At the harmonic transition-state theory on RPBE//rev-vdW-DF2 level, the elementary step MoO2Cl2* → MoOCl2* + O* on CO-covered Mo(110) with 7.1 preadsorbed CO per nm² (1.12 nm² of surface per periodic cell) (remark: it may split as it lands; may be too fast, as any rise to the separated fragments isn't counted) shows a log10 of the forward rate constant in s⁻¹ (200 °C) of 13.0, a log10 of the forward rate constant in s⁻¹ (300 °C) of 13.1 and a log10 of the forward rate constant in s⁻¹ (400 °C) of 13.1.
According to r2SCAN+rVV10, HNMe2 adsorbed on bare amorphous HfO2 (associative (non-dissociative) adsorption at 0.84 nm⁻²) (remark: one small patch, and a learned potential made the glass) has a net Bader charge on the adsorbate of 0.11 e and a vacuum level shift on adsorption of -0.83 eV.
According to LAK on r2SCAN geometries, InGaZnO4 (R3m) with Lu on 6.25% of the In sites (7.7×10²⁰ cm⁻³) (crystal with Ga and Zn in separate layers, periodic array of neutral dopants, at the undoped r2SCAN lattice, no spin-orbit coupling) (remark: not checked against measurements) has a dopant scattering potential for electrons (rms matrix element times cell volume, between states 0.60 Å⁻¹ apart and 1.09 eV from the band edge) of 39 eV Å³.
According to r2SCAN on r2SCAN+rVV10 geometries, a C atom (bonded to 3 H and Al) of intact adsorbed AlMeCl2 on α-cristobalite SiO2(101) surface with 2.4 OSi(CH3)3 and 2.4 OH groups per nm² (surface coverage 0.61 nm⁻²) (remark: one of several forms of this termination) has a Bader charge of C (ground state) of -0.73 e, a Bader charge of C (with the core hole, counting its charge) of -1.40 e and an adsorbate's gain of Bader electrons with the core hole (which overstates the charge transfer) of 0.09.